| formula | symmetry | method | remark | result | experiment |
|---|---|---|---|---|---|
| β-cristobalite aluminum phosphate | #216 | GGA-PBEsol | - | shear modulus (Hill average) 37.60 GPa; Young's modulus (Hill average) 102.5 GPa; elastic constant C11 150.8 GPa; elastic constant C12 110.9 GPa; elastic constant C44 57.45 GPa | AlPO4 (α-quartz type, P3121): shear modulus 33.02 GPa (298 K, Hill average from single-crystal constants, ultrasonic pulse) |
| Ca3Ga2O6 | #139 | MACE-MPA-0 (machine-learned potential) | - | shear modulus (Hill average) 45.14 GPa; Young's modulus (Hill average) 120.9 GPa; elastic constant C11 167.3 GPa; elastic constant C12 153.1 GPa; elastic constant C13 61.28 GPa; elastic constant C33 239.5 GPa | - |
| ScInAl2O6 | P-3m1 | MACE-MPA-0 (machine-learned potential) | - | shear modulus (Hill average) 94.66 GPa; Young's modulus (Hill average) 242.9 GPa; elastic constant C11 289.8 GPa; elastic constant C12 137.9 GPa; elastic constant C13 131.6 GPa; elastic constant C33 299.5 GPa | - |
| Pt2CdGa | #123 | PET-OMat-S (machine-learned potential) | - | shear modulus (Hill average) 34.87 GPa; Young's modulus (Hill average) 96.93 GPa; elastic constant C11 197.2 GPa; elastic constant C12 99.55 GPa; elastic constant C13 136.2 GPa; elastic constant C33 185.1 GPa | - |
| Pb5SnTe6 | C2/m | PET-MAD-S 1.6 (machine-learned potential) | - | shear modulus (Hill average) 20.26 GPa; Young's modulus (Hill average) 51.70 GPa; Poisson's ratio (Hill average) 0.276; longitudinal speed of sound in a polycrystal 2.924 km/s; transverse speed of sound in a polycrystal 1.627 km/s; elastic Debye temperature 165.4 K | - |
| ZnGa2SeS3 | #8 | PET-OMat-S+D3(BJ) (machine-learned potential) | - | shear modulus (Hill average) 30.56 GPa; Young's modulus (Hill average) 76.09 GPa; highest zone-centre vibration of the computed cell 348.5 cm⁻¹; energy of mixing from ZnGa2Se4 and ZnGa2S4 in the I-42m structure 4.068 meV/atom; Poisson's ratio (Hill average) 0.245; longitudinal speed of sound in a polycrystal 4.612 km/s | - |
| Zr2TiAg | #123 | PET-MAD-S 1.6 (machine-learned potential) | doubtful: it relaxed to a cell whose proportions differ from the given one's by over 8% | shear modulus (Hill average) 29.33 GPa; Young's modulus (Hill average) 79.85 GPa; elastic constant C11 126.4 GPa; elastic constant C12 72.93 GPa; elastic constant C13 89.84 GPa; elastic constant C33 104.3 GPa | - |
| chalcopyrite magnesium germanium phosphide | - | r²SCAN | - | shear modulus (Hill average) 35.73 GPa; Young's modulus (Hill average) 92.04 GPa; elastic constant C11 113.7 GPa; elastic constant C12 51.40 GPa; elastic constant C13 58.96 GPa; elastic constant C33 88.01 GPa | - |